Computed values

formula  space group  case  method  remark  result
Sr3CrN3  P63/m  (0001) surface, 5.3 Å film  DFT (PBEsol)  doubtful: it includes the strain energy of another functional's geometry  surface energy σ 0.67 J/m2
Ga2ScInO6  R3  -  DFT (r2SCAN)  -  bulk modulus B_0 206 GPa
SnSiGe2  P-4m2  -  MACE-MPA-0 (machine-learned potential)  -  average volume per atom 25.0 Å³ per atom
Sb2Te3  #166  2D slab, 3-layer stack  PBE+D3(BJ)  doubtful: the gap is so narrow that the bands may be inverted  harmonic average of the effective mass of holes over crystal directions 0.245 m₀
LiNbO3-type TaLiO3  -  (11-20)-oriented surface, t_film = 7.7 Å  DFT (PBEsol)  -  conduction band minimum below the vacuum level 3.97 eV
W3MoTe8  Pmm2  Bi substituting for Te (site 3 of 4), 1 in 16  r²SCAN+D3(BJ)  -  unit-cell edge length a 3.539 Å; lattice parameter b 14.21 Å; c 6.099 Å; ⟨d_NN⟩ (dopant site, 3-fold coordination) 2.860 Å; ΔV_atom/V_atom 0.288 %
TiHfO4  #113  (001)-oriented surface, t_film = 18.5 Å  DFT (PBE)  -  ionization energy 4.94 eV
TiO2  -  (001)-oriented film, slab thickness of about 9 Å  DFT (PBEsol)  -  ionization energy 6.65 eV
Zr2HfSe6  #148  2D slab, 1-layer slab  DFT (PBE)  -  ionization energy 5.73 eV
cubic Laves phase W2Hf  -  zirconium atom occupying a hafnium lattice site (Zr_Hf), 1 out of 8  DFT (PBE)  doubtful: it includes the strain energy of another functional's geometry  ΔE_sub 0.06 eV
Ba2SrCaZr4O12  I4/mmm  -  AM05  doubtful: it includes the strain energy of another functional's geometry  mixing enthalpy with respect to P4/mmm BaSrZr2O6 and P4/mmm BaCaZr2O6 0.370 meV atom⁻¹
SnGe2SeTe2  P3m1  (11-20) surface, 4.2 Å film  DFT (PBEsol)  -  ionization energy 4.83 eV
trigonal BaSi2  #164  (11-20)-oriented surface, t_film = 8.2 Å  DFT (PBEsol)  -  surface energy σ 0.64 J/m2
Bi3SbTe6  #8  2D slab, 3-layer stack  PBE0@PBE  -  computed E_g (direct) 1.306 eV
SnBa2O4  -  (001)-oriented film, approximately 13 Å thick, with Sr on the outermost Ba sites  DFT (LDA)  doubtful  geometric thickness (center to center of the outermost atoms) 10.58 Å
TiTaSi2  P-6m2  Ga substituting for Si, 1 in 18  DFT (PBEsol)  -  ΔE_sub 0.40 eV
Au  #63  silver on a lattice site (Ag_Au), +0.8% equibiaxial strain parallel to (11-20), Ag doping level 3.12%  DFT (PBE)  -  N(E) within ~0.4 eV of E_F 0.295 states/eV per atom
WCoP  #62  (001)-oriented surface, t_film = 10.0 Å  DFT (PBE)  doubtful: it includes the strain energy of another functional's geometry  surface energy σ 2.41 J/m2
L12 MnPt3  Pm-3m  (111) surface, 4.5 Å film  LDA (VWN)  -  near-E_F spin polarization 2.29 %; maximum local spin moment 3.955 μ_B
MoTaSe3Te  #156  neutral native selenium interstitial (Se_i), supercell of 24 atoms  rVV10  doubtful: the cells may differ in a second way, such as a distortion that only some of them made, so their differences needn't come from the stated change  maximum host-atom displacement 1.093 Å
Zn5MgO6  #156  -  DFT (PBEsol)  -  unit-cell edge length a 3.243 Å; c 15.57 Å
Ru2CoNi  Pmmm  (110) surface, 6.3 Å film  DFT (PBEsol)  -  surface energy σ 2.45 J/m2
orthorhombic MnYO3  #62  (100)-oriented surface, t_film = 5.6 Å  DFT (PBEsol)  -  magnetic moment 0.80 μ_B/atom
AlInN2  #156  iron atom occupying an aluminum lattice site (Fe_Al), ε_biaxial = +1.6%, strain plane (0001) in the ordered-cell basis, doping level 1/9  PET-OMat-S (machine-learned potential)  -  ΔE_sub 3.60 eV